DFT results

CH2CC(O)CHCCC* + O* -> CHCC(O)CHCCC* + OH* on Ir (211) | rev-vdW-DF2 (remark: not checked against measurements) | reaction energy with each species adsorbed separately: 0.07 eV
*MoOBr2 → *MoOBr + *Br over Mo(111) | rev-vdW-DF2 (remark: this method puts whole depositions too far uphill) | reaction energy with each species adsorbed separately: -0.28 eV
hydroxylated m-ZrO2(-111) slab carrying 4.5 bridging OH per nm², reaction O-[C4H12NSi]* + MoO2Cl2 → O-MoOCl2(O[C4H12NSi])* at a full inhibitor layer of bis(dimethylamino)dimethylsilane (bound by SiMe2(NMe2)2 + H* → SiC4H12N* + C2H7N; 2.3 per nm²), simulation cell cross-section 1.33 nm² | HSE06-D3(BJ)//r²SCAN+rVV10 (remark: not checked against measurements; the reference layer relaxed to a lower form) | ΔE, separated reactants → adsorbed products: 0.08 eV
the reaction SiH(CH3)3* → Si(CH3)3* + H* on Ru(0001) | r²SCAN+rVV10//rev-vdW-DF2 (remark: not checked against measurements) | reaction energy with each species adsorbed separately: -1.64 eV
surface reaction Mo(NH2)Cl4(ads) + H(ads) → Mo(NH2)Cl3(ads) + HCl(ads) on Mo/N-terminated β-Mo2N(001) | RPBE//rev-vdW-DF2 (remark: this method puts whole depositions too far uphill) | reaction energy with each species adsorbed separately: 1.28 eV
elementary step TaHBr4* + * → TaBr4* + H* on Al3Ta(110) with Al termination | optB88-vdW//rev-vdW-DF2 (remark: this method puts whole depositions too far uphill) | reaction energy with each species adsorbed separately: 0.03 eV
amorphous SiO2 with 4.1×10¹⁴ OH/cm², reaction O-H* + Hf(NMe2)4 → O-Hf(NMe2)3* + HNMe2 (Hf(NMe2)4 = tetrakis(dimethylamido)hafnium) at a full inhibitor layer of CF3COOH (bound by CF3COOH + OH* → C2O2F3* + H2O; 3.4 per nm²), less one molecule per cell,, simulation cell cross-section 1.45 nm² | optB88-vdW//r²SCAN+rVV10 (remark: not checked against measurements; one patch of a glass that a learned potential made; the slab has a lower form) | ΔE, separated reactants → adsorbed products: -1.95 eV | overall energy change of reaction from isolated reactants to isolated products: -1.45 eV
reaction Ti(N(CH3)2)2(Cp)* → Ti(N(CH3)2)2* + (Cp)* on Al-terminated γ-TiAl(110) | optB88-vdW//rev-vdW-DF2 (remark: this method puts whole depositions too far uphill) | reaction energy with each species adsorbed separately: 0.64 eV